Simulation summary

optB88-vdW predicts that GaBP2 (P-4m2) has an energy of formation of -0.22 eV per atom.